DFT results

Formula	Case	Method	Remark	s-orbital spin population in the atom's PAW sphere [electrons]	p-orbital spin population in the atom's PAW sphere [electrons]
amorphous In-Ga-Zn oxide (In:Ga:Zn = 4:1:1)	O atom (neighbours Ga at 1.88 Å (which has 5 O), In at 2.09 Å (4 O), In at 2.11 Å (6 O); 3.06 Å from the defect) at an O vacancy (charge +1; the missing O was bonded to 3 In and 1 Zn; nearest metals In at 2.2 Å, In at 2.3 Å, Zn at 2.6 Å, In at 2.6 Å and Ga at 3.3 Å)	HSE06 on r²SCAN geometries	a learned potential made the glass; it may ionize in a larger cell; this form is never the stable one in HSE06	0.006	0.036